PBEsol predicts that In<sub>2</sub>Zn<sub>2</sub>CdO<sub>6</sub> in R3m has a lattice constant a of 3.460 angstrom and a c of 42.95 angstrom.
PBEsol gives a (111)-oriented slab of MgLa<sub>3</sub> (about 9 Å thick) a lattice constant a of 7.110 angstrom, a mean NN distance of 3.473 angstrom and a height difference Δz between the highest and lowest atoms of 5.739 angstrom.
r2SCAN gives Zr<sub>5</sub>TiN<sub>6</sub> in P-6m2 a lattice constant a of 3.149 angstrom and a c of 16.30 angstrom.
r2SCAN gives Hf substituting for Zr in Zr2CS MAX phase in P63/mmc (25% Hf) a lattice constant a of 3.413 angstrom, a c of 12.15 angstrom, an average distance from the dopant site to its 3 nearest neighbors of 2.283 angstrom and a relative change in mean atomic volume of -1.196 %.
PBE predicts that MgCd4S4Te in I-4m2 has a lattice constant a of 4.282 angstrom, a c of 29.72 angstrom, a calculated density of 4.448 g cm⁻³, a mean NN distance of 2.578 angstrom and a separation of the closest pair of atoms of 2.489 angstrom.
PBEsol predicts that ordered In<sub>0.75</sub>Ga<sub>0.25</sub>N in P3m1 has a lattice constant a of 3.448 angstrom and a c of 22.48 angstrom.
PBE gives Al<sub>2</sub>Ga<sub>5</sub>As<sub>3</sub>Sb<sub>4</sub> in R3m a lattice constant a of 4.268 angstrom and a c of 73.01 angstrom.
PBEsol gives vanadium substituting for W in ordered W<sub>0.5</sub>Mo<sub>0.5</sub>O<sub>3</sub> in P4cc (1 in 4) a lattice constant a of 5.249 angstrom, a c of 7.964 angstrom, an average distance from the dopant site to its 5 nearest neighbors of 1.829 angstrom and a relative change in mean atomic volume of 1.823 %.
rVV10 gives Br substituting for Se (Br<sub>Se</sub>) (next to 2 Ge and 1 Sn) in ordered Sn<sub>0.25</sub>Ge<sub>0.75</sub>S<sub>0.25</sub>Se<sub>0.75</sub> in Pm (1 in 12) a lattice constant a of 4.471 angstrom, a lattice parameter b of 3.959 angstrom, a c of 11.39 angstrom, an average distance from the dopant site to its 3 nearest neighbors of 2.976 angstrom and a relative change in mean atomic volume of -0.340 %.
PBEsol gives Sb substituting for Si (Sb<sub>Si</sub>) (next to 3 Ge and 1 Si) in ordered Ge<sub>0.4</sub>Si<sub>0.6</sub> in P-1 (1 in 18) a lattice constant a of 3.945 angstrom, a lattice parameter b of 5.533 angstrom, a c of 10.42 angstrom, an average distance from the dopant site to its 4 nearest neighbors of 2.615 angstrom and a relative change in mean atomic volume of 1.727 %.
PBE gives pyrite-type PtSb<sub>2</sub> a lattice constant a of 6.551 angstrom, a calculated density of 10.36 g cm⁻³, a mean NN distance of 2.716 angstrom and a separation of the closest pair of atoms of 2.716 angstrom. As measured, PtSb2 (Pa-3) has a = 6.43 Å (cubic) and a density of 10.91 g/cm³ (geversite, from X-ray cell).
rev-vdW-DF2 predicts that BN in P-6m2 has a lattice constant a of 2.511 angstrom and a c of 6.480 angstrom. In the lab, it shows a = 2.504, c = 6.674 Å (α-BN, graphite type).